DFT results

PET-OMat-S (machine-learned potential) predicts that NiAl4Ge in P4/mmm has a C44 of 31.05 GPa, a VRH Poisson's ratio of 0.316, a longitudinal acoustic velocity (polycrystalline average) of 5.806 km s⁻¹, a transverse wave speed cT in a polycrystalline solid of 3.009 km s⁻¹ and a Debye characteristic temperature from elastic data of 389.8 K. LAK gives Ta2NbSb in #40 a theoretical band gap of 0.0 eV. r²SCAN gives Cs2HgTe in #225 a lowest Γ-point phonon frequency excluding acoustic modes (imaginary reported as negative) of 31.10 cm^-1. r²SCAN predicts that BeCdZn2S4 in #121 has a lowest Γ-point phonon frequency excluding acoustic modes (imaginary reported as negative) of 81.83 cm^-1. DSH gives Mg3Al2O6 in #160 (on the lattice of Mg3Ga2O6) a theoretical minimum direct energy gap of 6.959 eV. GGA-PBEsol gives Pd3AgCu2 in P-3m1 a C33 of 292.9 GPa, a C44 of 53.04 GPa, a VRH Poisson's ratio of 0.338, a longitudinal acoustic velocity (polycrystalline average) of 4.864 km s⁻¹, a transverse wave speed cT in a polycrystalline solid of 2.405 km s⁻¹ and a Debye characteristic temperature from elastic data of 334.2 K. MN12-L predicts that TaW5 in #65 has a near-Fermi-level density of states (DOS, window half-width ≈ 0.2 eV) of 0.320 states/eV per atom. vdW-DF2 gives TaWMo2N4 in #164 (at 6 GPa) a near-Fermi-level density of states (DOS, window half-width ≈ 0.2 eV) of 0.336 states/eV per atom. LDA predicts that Sn3GeTe4 in #156 has a near-Fermi-level density of states (DOS, window half-width ≈ 0.4 eV) of 0.148 states/eV per atom. GGA-PBEsol gives Hg4SSeTe2 in #156 a bulk modulus K of 46 GPa. rev-vdW-DF2 gives InAl4As4Sb in #160 (remark: doubtful: it includes the strain energy of another functional's geometry) a ΔEf of -0.3 eV per atom. r²SCAN+D3(BJ)-ATM gives B7P2Bi3Sb2 in #160 an average volume per atom of 17 Å3/atom. HSE06 predicts that Rb4HIBr2 in #10 has a Debye characteristic temperature from elastic data of 131.3 K. OFR2 predicts that BeZn3Te4 in #121 (+2% biaxial strain in the (001) plane) has a strain energy per atom of 4.034 meV atom⁻¹ and a mean in-plane stress σ∥ (positive = tensile) of 1.442 GPa. OFR2 predicts that CaSnTe2 in P4/mmm has a CBM effective mass of 0.10 m_e. HSE06 predicts that CrAlCl6 in #148 has a mass density of 2.922 g/cc, a mean nearest-neighbor separation of 2.341 Å, a cell length a of 5.984 Å, a unit cell dimension c of 16.03 Å and an average of the 2 shortest interatomic distances from the Cl site of 2.352 Å.